Simulation summary

When AlZn4La5 in P4/mmm is calculated with PET-OMat-S (machine-learned potential) (remark: without LO-TO splitting), the top optical phonon is 201 cm-1.
When a neutral vacant W site (Va_W) in Mn2W in Fd-3m (supercell of 24 atoms, under tungsten-rich conditions) is calculated with vdW-DF2 (remark: doubtful: it includes the strain energy of another functional's geometry), the defect formation energy is 2.4 eV.
When TlLi2I3 in P-4m2 is calculated with HISS, the computed band gap is 3.9 eV.
When the neutral S self-interstitial (S_i) in GaCu2AuS4 in I-42m (32 atoms per supercell, pure elements as reference) is calculated with HSE06 (remark: doubtful: it includes the strain energy of another functional's geometry), the defect formation energy is 1.2 eV.
We ran PBEsol on Ag-site Hg (Hg_Ag) in CuAgK2Te2 in P-6m2 (on 1 of 4 sublattice sites) and found that its computed gap between filled and empty levels is 0.000 eV.
When a neutral vacant N site (Va_N) (site 3 of 6) in Nb3TaHf2N6 in P3m1 (48 atoms per supercell, pure elements as reference) is calculated with PBEsol, the defect formation energy is 3.2 eV.
When Hf substituting for Ca in Sr3CaZn4 in P4/mmm (1 in 4) is calculated with AM05, the density of states within about 0.4 eV of the Fermi level is 0.647 states/eV per atom.
When Br-site S (S_Br) (site 2 of 2) in ZrFeBr6 in C2/m (on 1 of 24 sublattice sites) is calculated with r²SCAN+rVV10 (remark: doubtful: the run may have ended in a false, metastable or unconverged electronic or spin state), the largest spin moment on one atom is 3.608 μB.
We ran HSE06 on P-site Ge (Ge_P) (next to 1 Ga and 3 In) in Ga2InP3 in Pmn21 (on 1 of 12 sublattice sites) (remark: doubtful: it includes the strain energy of another functional's geometry) and found that its substitution energy is 1.8 eV.
When Sc-site Ti (Ti_Sc) (site 2 of 3) in Sc5Si6 in P2/m (on 1 of 20 sublattice sites) is calculated with r2SCAN, the substitution energy is 0.4 eV.
When Bi2MgSr in I4/mmm is calculated with PBEsol, the density is 7.130 g/cm³, the mean distance to the nearest neighbour is 3.174 Å and the mean distance from Sr to its 12 nearest neighbours is 3.650 Å.
When InAg2 (010) in Pnma (6.3-Å-thick slab) is calculated with LDA (remark: doubtful), the density of states within about 0.2 eV of the Fermi level is 0.371 states/eV per atom.
When FeNb8 (010) in Fmmm (19.4-Å-thick slab) is calculated with MACE-MPA-0 (machine-learned potential), the surface energy is 2.2 J/m2.
When Zr-site Hf (Hf_Zr) (13-fold site) in Zr3Fe2Si4 in C2/m (on 1 of 9 sublattice sites) is calculated with r²SCAN+rVV10, the density of states within about 0.4 eV of the Fermi level is 0.498 states/eV per atom.
We ran PBEsol on a (11-20)-oriented film of InCdTlBr6 (with a thickness of about 10 Å) and found that its computed smallest direct gap is 2.766 eV.
We ran HSE12 on a (110)-oriented film of IrYb (about 12 Å thick, with silver in place of the outermost iridium) and found that its computed band gap is 0.0 eV.
We ran r²SCAN+D3(BJ)-ATM on O-site H (H_O) (2-fold site) in W2NaRb3O8 in P-3m1 (on 1 of 16 sublattice sites) and found that its net spin moment of the cell is 1 μB and its largest spin moment on one atom is 0.262 μB.
When a neutral vacant Br site (Va_Br) in a sheet of SnCu2Br6 (simulation box of 36 atoms) is calculated with HSE06, the electron affinity is 5.5 eV.
We ran PBEsol on Ti2Ni3Cu in P-3m1 and found that its lowest optical phonon at the zone centre (negative if imaginary) is 98.72 cm⁻¹.
We ran BLYP on a neutral vacant Zr site (Va_Zr) in Cu4NiZr in F-43m (simulation box of 24 atoms) and found that its density of states within about 0.4 eV of the Fermi level is 0.534 states/eV per atom.
When neutral antisite Al on the Ga sublattice (Al_Ga) in Al3GaN3P in Amm2 (simulation box of 64 atoms) is calculated with r2SCAN, the mean outward shift of the defect site's first shell of neighbours is -0.041 Å and the largest shift of a host atom is 0.059 Å.
We ran r2SCAN on neutral antisite Hf on the Ni sublattice (Hf_Ni) in NiHfGe2 in P4/nmm (32 atoms per supercell, pure elements as reference) and found that its defect formation energy is 1.1 eV.
When AuBa2P (11-20) in R3m (6.8-Å-thick slab) is calculated with BEEF-vdW, the ionization energy is 3.3 eV.
When Ag4Au3Mg2 (100) in C2/m (8.7-Å-thick slab) is calculated with r2SCAN, the surface energy is 1.1 J/m2.